TiN(111) with a mixed O/OH termination (O:OH = 2:1) filling all sites of the next N layer, surface Ti atom (bonded to 3 O, and to Cl of the adsorbate; 0.6 Å above the adsorbate-free surface's top heavy atom) beside adsorbed atomic Cl, 1.08 nm⁻² coverage by r2SCAN on r2SCAN+rVV10 geometries (remark: an idealized termination; a bond of the surface opens) -> ground-state q_Bader(Ti) 2.11 e, Bader charge on Ti in the core-hole state, including the charge of the hole 1.73 e
TiSi₂(001) (Strukturbericht C54, clean surface), surface Ti atom (bonded to 8 Si, and to O of the adsorbate; level with the adsorbate-free surface's top heavy atom; one of 2 alike) beside intact adsorbed acetylacetone (enol), 0.64 nm⁻² coverage by r2SCAN on r2SCAN+rVV10 geometries (remark: the thin slab distorts; the surface is metastable, as it has a lower form) -> ground-state q_Bader(Ti) 1.33 e, Bader charge on Ti in the core-hole state, including the charge of the hole 0.94 e, range (max − min) of Ti 2p3/2 shifts over like atoms in the initial-state approximation 0.09 eV
Si [No. 194], Ti on Si's site at the I3 (T2) stacking fault on (0001), net charge 0 e by r2SCAN (VASP) -> Q_Bader(Ti), site nearest the fault plane 1.2 e, d_min(Ti–Si) at the site closest to the fault plane 2.492 Å, distance of the Ti atom from its nominal position when occupying the site nearest the fault plane 0.03 Å, titanium Bader net charge away from the fault (bulk-like site) 1.2 e, shortest nearest-neighbour distance d(Ti–Si) at a site remote from the fault 2.501 Å, off-site shift Δr(Ti) at a site remote from the fault 0.02 Å
TiN(001)/m-ZrO₂(010)/TiN(001) stack with 5.5 extra O atoms per nm², Ti atom (bonded to 1 O at 1.93 Å and 5 N at 2.06 to 2.24 Å; in the electrode's outer plane) in a stack by DFT (r2SCAN) (remark: one small model of the interface) -> q_Bader(Ti) in the ground state 2.04 e
single Ti atom on freestanding 1H-TaS₂ monolayer with one S vacancy in the top S layer, adsorption minimum, atom coming from beneath the sheet by rev-vdW-DF2 -> Bader charge of Ti 1.33 e, site-projected moment of Ti (Hirshfeld scheme) 0.00 μ_B, spin moment of the whole cell (N↑ − N↓) 0 μ_B, closest Ti–S distance 2.25 Å, closest Ti–Ta distance 2.94 Å
one Ti atom on free-standing graphene with a four-atom hole (one C and its three neighbours), where it lands by r2SCAN+rVV10 -> Bader charge of Ti 1.58 e, closest Ti–C distance 1.98 Å
GaN [No. 186], Ti on Ga's site at the inversion domain boundary of the type IDB* on (10-10), net charge +1 e by DFT (r2SCAN) -> Q_Bader(Ti), site nearest the fault plane 2.05 e, nearest-neighbour distance of Ti at the site closest to the fault plane 1.916 Å, titanium Bader net charge away from the fault (bulk-like site) 2.05 e, distance between Ti and its closest neighboring atom, far from the fault 1.927 Å
additional titanium atom in the amorphous Ti₄₂Si₈N₅₀ matrix, seeded in the largest open-volume sites and relaxed, site-averaged by DFT (r2SCAN) (remark: a learned potential made the glass) -> Bader charge of Ti at rest 1.63 e, Ti Bader volume at the local minimum 9.5 Å3, m_Ti at the local minimum 0.0 μ_B, d_NN of Ti at its relaxed site 2.00 Å
TiN(001)/m-HfO₂(010)/TiN(001) stack with 3.7 extra O atoms per nm², Ti atom (bonded to 1 O at 1.95 Å, 4 N at 2.04 to 2.26 Å and 1 C at 2.08 Å; bonded to the added C; in the electrode's outer plane) at C on N's site (in the electrode's outer plane) in a stack by DFT (r2SCAN) (remark: one small model of the interface) -> q_Bader(Ti) in the ground state 2.00 e
Ru [No. 194], Ti on Ru's site at the I2 stacking fault on (0001) by DFT (r2SCAN) -> Q_Bader(Ti), site nearest the fault plane 1.46 e, nearest-neighbour distance of Ti at the site closest to the fault plane 2.68 Å, titanium Bader net charge away from the fault (bulk-like site) 1.45 e, distance between Ti and its closest neighboring atom, far from the fault 2.656 Å, relaxation volume at a bulk-like site far from the fault plane 1.9 Å3
hydroxylated (0001) surface of α-Al₂O₃ with a bridging OH density of 15.3 nm⁻², Ti atom (bonded to 4 Cl, and to 3 O of the surface) of intact adsorbed TiCl4, 0.73 nm⁻² coverage by r2SCAN on r2SCAN+rVV10 geometries -> ground-state q_Bader(Ti) 2.14 e
orthorhombic Hf0.5Zr0.5O2 between TiN(111) electrodes, Ti atom (bonded to 5 N at 2.07 to 2.14 Å; 2.2 Å from the defect's centre; 2.3 Å into the electrode from the electrode's outer plane that the polarization points away from) at an N vacancy (3.5 Å into the electrode from the electrode's outer plane that the polarization points towards) in a stack by DFT (r2SCAN) (remark: one small model of the interface; the stack's own moments are left out) -> q_Bader(Ti) in the ground state 1.58 e